Calculated properties

amorphous In-Ga oxide (In:Ga = 1:5), O atom (neighbours Ga at 1.85 Å (which has 4 O), Ga at 1.90 Å (5 O), In at 2.10 Å (6 O); 2.37 Å from the defect) at an O vacancy (charge +2; the missing O was bonded to 1 In and 2 Ga; nearest metals In at 2.3 Å, Ga at 2.5 Å, Ga at 2.9 Å, Ga at 3.1 Å and Ga at 3.3 Å) by HSE06 on r2SCAN geometries (remark: such values missed their lab check; a learned potential made the glass; includes a lasting rearrangement of the glass) => C_Q(¹⁷O) 5.55 MHz, EFG tensor asymmetry 0.79
wurtzite BeO in P63mc, Li on Be's site next to a vacancy of Be, in its lowest form at each charge by HSE06 (remark: not checked against measurements) => lowest eigenvalue of the elastic dipole tensor in charge state 0 (positive for lattice expansion) 8.9 eV, middle principal value of the elastic dipole tensor Pij at q = 0 (positive = expands the crystal) 9.9 eV, highest principal component of the elastic dipole tensor, P_max (charge state 0, positive for expansion of the host) 11.4 eV
single tantalum adatom at an A-type step, with its square microfacet, on Ir(111) by transition-state theory on RPBE with r2SCAN+rVV10's prefactor (remark: the same calculation in r2SCAN+rVV10 missed its lab check on barriers) => Γ_edge per path for hops along the step foot at 25 °C 0.00011 s⁻¹, Γ_edge per path for hops along the step foot at 100 °C 0.22 s⁻¹, Γ_edge per path for hops along the step foot at 250 °C 1300 s⁻¹, Γ_edge per path for hops along the step foot at 400 °C 160000 s⁻¹
non-crystalline In–Ga–Zn oxide with [In]:[Ga]:[Zn] = 3:2:1, O atom (neighbours Ga at 1.94 Å (which has 5 O), Ga at 1.96 Å (4 O), In at 2.20 Å (4 O), In at 2.54 Å (6 O); 2.74 Å from the defect) at an O vacancy with one H 2.8 Å away (charge 0; as H on metal; the missing O was bonded to 1 In, 1 Ga and 2 Zn; the metals nearest to the vacant site are Ga at 2.0 Å, In at 2.0 Å, Zn at 2.2 Å, Zn at 2.5 Å and In at 3.6 Å) by LAK on r2SCAN geometries (remark: not checked against measurements; a learned potential made the glass; it may ionize in a larger cell; this form is never the stable one in HSE06) => isotropic ¹⁷O hyperfine constant a_iso -118 MHz, principal ¹⁷O hyperfine coupling constant of smallest magnitude -103 MHz, ¹⁷O hyperfine tensor eigenvalue of second-largest magnitude -103 MHz, ¹⁷O HFC tensor principal value of greatest magnitude -150 MHz
aqueous Ge(OH)3-OSiH3 + H3PO4 reaction (Ge–O cleavage, SiGe oxide cluster model), 1 further explicit water, 1 mol/L etchant, associative path other than the lowest one found by r2SCAN-D4/SMD//B3LYP-D4 (remark: this method missed its lab check) => largest free energy barrier at 25 °C measured from the reactants or any preceding minimum 32.7 kJ mol⁻¹
gaseous Mg(EtCp)2, name: bis(ethylcyclopentadienyl)magnesium by binary-encounter-Bethe (BEB) theory on G0W0 levels//ωB97X-D3(BJ) (remark: not checked against measurements) => electron energy at the peak of the ionisation cross section 70 eV
diffusion of the pair of substitutional Cl and a vacancy on Ir sites in bulk CsCl-type IrAl by PBEsol (remark: not checked against measurements) => diffusion barrier 4.72 eV
bare Si0.5Ge0.5(100), with buckled dimers (p(2×2)), Ru atom (bonded to H and 6 C, and to 2 Si and Ge of the surface) of intact adsorbed Ru(EtCp)2, coverage 0.82 per nm² by r2SCAN ΔSCF on r2SCAN+rVV10 geometries (remark: its lab check passed, but had no case like this; one random arrangement of the alloy; partly dissociated, with a bond stretched by over 18%; its calibration, in a metal, may not carry over; less sure for a transition metal in a compound) => Ru 3d5/2 core-level binding energy (CLBE, from the surface's pre-adsorption vacuum level, aligned to one measured peak) 285.42 eV
m-HfO2, complex of a titanium substitutional on hafnium and a magnesium substitutional on hafnium, overall spin moment 0 μB when the defect charge is -2, 1 μB when it is -3 by r2SCAN (remark: the pair isn't bound at some charges; such barriers missed their lab check, and real ones can be far lower) => classical electron-capture energy barrier from the crossing of the configuration-coordinate curves, initial charge -2 0.01 eV, Marcus barrier for electron capture in charge state -2 0.01 eV
amorphous In-Ga-Zn oxide (In:Ga:Zn = 2:1:3), O atom (bonded to 2 Ga and 1 Zn; 3.09 Å from the defect) at an O vacancy (charge 0; the missing O was bonded to 2 In and 2 Zn; nearest metals In at 1.3 Å, Zn at 2.1 Å, In at 2.4 Å, Zn at 3.1 Å and Zn at 3.1 Å) by LAK on r2SCAN geometries (remark: such values missed their lab check; a learned potential made the glass) => C_Q(¹⁷O) 4.60 MHz
In2O3 in the amorphous phase, O atom (bonded to 4 In; 3.03 Å from the defect) at interstitial H (charge -1; as a hydroxyl; nearest metals In at 2.5 Å, In at 2.7 Å, In at 2.8 Å, In at 2.9 Å and In at 2.9 Å) by LAK on r2SCAN geometries (remark: such values missed their lab check; a learned potential made the glass; it may ionize in a larger cell; metals trap two of the electrons, and in HSE06 such forms are almost never as stable as charge +1; includes a lasting rearrangement of the glass) => C_Q(¹⁷O) 1.23 MHz
W in Im-3m, ordered alloy with Se substituting for 1 of 16 W atoms, neutral W15Se supercell, space group Pm-3m by RPBE => mean lattice parameter ⟨a⟩ (host-cell basis) 3.196 Å
unmodified ZrN (100) surface, ordered monolayer of the thiol C8H18S (R-SH → RS* + ½ H2, R = octyl) by r2SCAN+rVV10 on rev-vdW-DF2 geometries (remark: this kind of calculation missed its lab check) => optimal packing density among 3.18, 3.82 and 4.77 (lowest energy per molecule) 3.82 molecules/nm²
α-quartz SiO2(0001) with 9.7 geminal silanols per nm², after 9.7 exchanges per nm² of OH for F, one impact of a neutral 25 eV Ar atom, incident along the normal, on a line that passes 1.19 Å from F 1.3 Å above the top and 1.39 Å from Si at the top, slab at 0 K by r2SCAN molecular dynamics (remark: one trajectory, not a mean) => kinetic energy of the remaining atoms at the end of the simulation (310 fs) 6.54 eV, final ΔE_pot (t = 310 fs) 7.32 eV, dissipated energy E_diss from damping that mimics the surrounding solid (end of run, 310 fs) 7.87 eV
HfSiO4 in I4_1/amd, complex of an yttrium substitutional on hafnium and an yttrium substitutional on hafnium, charge 0, spin 1, about C2h symmetry, nucleus: Si with 4 O at 1.59 to 1.68 Å, 1.68 Å from the atom with the most spin, mean of 2 alike by PBEsol on HSE06 geometries => Voronoi spin population of the atom -0.008 electrons
excess Sb atom in non-crystalline TiB2, initial guess: largest voids, structure relaxed, mean across sites by r2SCAN (remark: a learned potential made the glass) => Bader charge of Sb at the transition state of the easiest hop -0.26 e, Bader volume of Sb at the saddle point of the lowest-barrier hop 21.3 Å^3, on-site magnetic moment of antimony at the saddle point of the lowest-activation-energy hop 0 Bohr magnetons, nearest-neighbor distance of Sb at the saddle point of the lowest-barrier hop 2.22 Å